- (11$\bar{2}$0) Y$_{3}$C$_{2}$ surface (R$\bar{3}$m, no. 166), 9.0 Å slab: vdW-DF3-opt2 (remark: doubtful: it includes the strain energy of another functional's geometry) surface energy σ 1.60 J m-2
- Cu2Ru3O8 (C2/m), (100) surface, 9.4 Å film: GGA-PBEsol (remark: doubtful) surface energy σ 0.34 J m-2
- (001) Ca$_{4}$Mg surface (I4/m, no. 87), 10.0 Å slab: DFT-LDA (remark: doubtful: it includes the strain energy of another functional's geometry) surface energy σ 0.61 J m-2
- (11$\bar{2}$0) Sr$_{2}$Au$_{2}$PAs surface (P$\bar{6}$m2, no. 187), 8.8 Å slab: MACE-MPA-0 (machine-learned potential) surface energy σ 0.76 J m-2
- (110) Ni$_{5}$As surface (C2/m, no. 12), 8.1 Å slab: r2SCAN+rVV10 surface energy σ 2.03 J m-2
- Ti2MoGe6 (C222), (001) surface, 13.4 Å film: HSE12 (remark: doubtful: it includes the strain energy of another functional's geometry) surface energy σ 1.81 J m-2
- (010) BaCu$_{2}$Te$_{2}$ surface (Pnma, no. 62), 4.4 Å slab: DFT-LDA (remark: doubtful: it includes the strain energy of another functional's geometry) surface energy σ 0.59 J m-2
- V4Mo5 (I4/mmm), (100) surface, 9.1 Å film: HSE (remark: doubtful: it includes the strain energy of another functional's geometry) surface energy σ 3.62 J m-2